Computed values

| compound | symmetry | system | method | magnetic moment per atom [μB per atom] |
|---|---|---|---|---|
| VTi2HfO8 | P2 | under biaxial strain of +1.6% in the (010) plane, other dimensions fixed | GGA-PBEsol | 0.08 |